DFT results

Q: What does r2SCAN + defect scattering theory give for off-center substitutional B at the Ru site in ruthenium aluminide (Pm-3m) (remark: not checked against measurements)?
A: The specific residual resistivity (dilute limit) is 9.56 μΩ cm per at.%.

Task: estimate the r2SCAN+rVV10//rev-vdW-DF2 result for the reaction Mo((CH3)3CN)2* → Mo(CH3C(CH2)(CH3)N)((CH3)3CN)* + H* on Mo(110) (remark: the same calculation in rev-vdW-DF2 missed its lab check; a ligand is bound by another atom than usual).
Answer: barrier height from the adsorbed reactant to the transition state 0.65 eV

Task: estimate the HISS result for a vacancy–C defect pair (V_Si–C_Si) in zincblende SiGe (ordered alloy, total magnetic moment 0 μB for q = 0 and 1 μB for q = -1) (remark: the same atoms are lower as another defect; the spin is unsure; this method missed its lab check).
Answer: (0/-) defect level above the top of the valence band 0.68 eV and (0/-) defect level below the bottom of the conduction band 0.67 eV

Task: estimate the r2SCAN+rVV10 result for initially bare bixbyite Y2O3(111), after adsorbing 3.1 HF per nm² (1.94 nm² cell).
Answer: broken backbonds per supercell 0.0

Task: estimate the unimolecular rate theory on ωB97M(2)//PBE0-D3(BJ) result for gaseous cyclo[C(CH2CH3)CH2CH2CHCHCH] (10 Pa in a N2 background of 100 Pa) (remark: the same calculation in ωB97M-V missed its lab check on main-group rates; faster routes may be missing).
Answer: common logarithm of the upper bound to the total one-step unimolecular thermal decomposition rate in s⁻¹ at 100 °C -22.3, common logarithm of the upper bound to the total one-step unimolecular thermal decomposition rate in s⁻¹ at 200 °C -13.6, common logarithm of the upper bound to the total one-step unimolecular thermal decomposition rate in s⁻¹ at 300 °C -7.9, common logarithm of the upper bound to the total one-step unimolecular thermal decomposition rate in s⁻¹ at 400 °C -3.9 and conservative (lower-bound) decomposition temperature, total one-step unimolecular rate of 0.01 s⁻¹ 460 °C

Q: What does HSE give for B in an interstitial position in HZO (Cmmm) (remark: a lower state may be missing; the carriers may be the host's own; a charge may not be stable; a further charge may be stable; this method missed its lab check)?
A: The lowest value of q among the stable charge states is -5 e.

Q: What does GGA-PBEsol give for polar orthorhombic (Pca21) Hf0.5Zr0.5O2 with Mg on 3.12% of the cation sites and compensating vacancies on 1.56% of the O sites ((111) film at +3% biaxial strain, one quasi-random Zr16Hf15MgO63 cell, uniform polarization reversal with oxygen crossing the cation planes, through Pbcm) (remark: the same calculation in r2SCAN+rVV10 missed its lab check; real films switch at far lower fields)?
A: The ideal coercive field from the steepest point of the switching energy profile, forward is 16.9 MV/cm and the backward-switching intrinsic E_c, from the steepest gradient of the energy–polarization path is 16.6 MV/cm.

Q: What does B3LYP-D4/C-PCM with no outer waters give for the aqueous [Ir(OH)6]²⁻ ion (geometry: octahedral, multiplicity: 2)?
A: The minimum Ir–OH bond distance is 1.999 Å and the longest Ir–OH bond is 2.061 Å.